Cs2V2O(PO4)2 in P-1 by r²SCAN+U shifted to the HSE06 gap → RI (long-wavelength limit) 1.66, ε_inf 2.75, real refractive index (589 nm) 1.68, optical birefringence (λ → ∞) 0.081, birefringence at a wavelength of 589 nm 0.095, Abbe value 36